First-principles data

B2Ba2CdO6, (100) surface slab, approx. thickness 8 Å, Pb instead of the outermost Ba by r2SCAN meta-GGA → ionization energy 5.7 eV
LiOsCl6 (space group C2/m), neutral Li-on-Os antisite, 32-atom cell by PBE0 → calculated widest gap near the Fermi level 2.521 eV, calculated gap between filled and empty levels 2.521 eV, net spin moment of the cell 1 μB, largest spin moment on one atom 1.884 μB
Br6Cs2FeNa (space group #139), Ra_{Cs} defect, on 1 of 6 sublattice sites by HSE06 hybrid DFT (remark: not the ground state) → net spin moment of the cell 14 μB, largest spin moment on one atom 4.036 μB
Hg2NbF6 (space group P-31m), (10-10) surface, 13.0 Å film by DFT (PBEsol) → calculated band gap 0.0 eV
(101)-oriented Bi4PdRh surface (space group #123), thickness t = 7.7 Å by r2SCAN+SOC → density of states within about 0.2 eV of the Fermi level 0.501 states/eV per atom
Rb2AgCuBr4Cl2 (space group I4/mmm), neutral H interstitial, 40-atom cell, from the pure elements by DFT (PBEsol) (remark: doubtful) → formation energy -0.1 eV
Ag9SrZn3 (space group #2) by r2SCAN meta-GGA → lattice constant a 5.286 Å, lattice constant b 7.013 Å, lattice constant c 7.261 Å
RhAsS (space group Pca21) by optB86b-vdW → calculated widest gap near the Fermi level 1.115 eV, calculated gap between filled and empty levels 1.115 eV; vs lab value: RhAsS (phase not stated): band gap 1.2 eV